At the ωB97X-D3(BJ) level, the gas-phase ligand-exchange reaction Ir(CH₂CHCH₂)(CO)₃ + Zn(C₂H₅)₂ → Ir(C₂H₅)(CO)₃ + Zn(CH₂CHCH₂)(C₂H₅) shows a length of the newly formed Ir–C bond in the first product of 2.15 Å, a Mayer bond order of the new Ir-C bond in the first product of 0.77, a q_Hirshfeld(Ir) in product 1 of -0.01 e, a length of the new zinc–carbon bond in the second reaction product of 1.96 Å, a Mayer's bond order for the new zinc-carbon bond in the second-listed product of 1.02 and a Hirshfeld charge on Zn in the second product of 0.49 e.